Computed values

Sc2MgSn (P4/mmm) by r²SCAN → shear modulus 44.4 GPa, Young's modulus 109 GPa, Poisson ratio 0.23, density 4.34 g/cm³, hydrostatic bulk modulus 66.4 GPa, universal anisotropy index 0.57
CaSiTeO6 (P-31c) by r²SCAN → shear modulus 71.3 GPa, Young's modulus 181 GPa, Poisson ratio 0.27, density 4.55 g/cm³, hydrostatic bulk modulus 117 GPa, universal anisotropy index 1.2
fersmite (Nb2CaO6) by r²SCAN → shear modulus 54.8 GPa, Young's modulus 141 GPa, Poisson ratio 0.28, density 4.72 g/cm³, hydrostatic bulk modulus 99.8 GPa, universal anisotropy index 0.45 [experiment: density 4.72 g/cm³]
Ni3ScP2 (C2/m) by r²SCAN → shear modulus 84.2 GPa, Young's modulus 219 GPa, Poisson ratio 0.30, density 6.27 g/cm³, hydrostatic bulk modulus 181 GPa, universal anisotropy index 0.17